Calculations on cleavage through a sheet of Te on Co sites in the (0001) plane of Co (space group P63/mmc) (4.78 Te per nm² or 1 per 4 primitive cells of the plane, neutral cell, cut between atomic planes 1.98 Å apart) with r2SCAN on rescaled PBEsol geometries (remark: the same calculation in PBEsol missed its lab check) yield a relaxed ΔW_sep per Te atom (bulk-to-surface E_seg, negative if embrittling) of -3.29 eV and a relative shift of the relaxed separation work from the pure-crystal value of -56.9 %.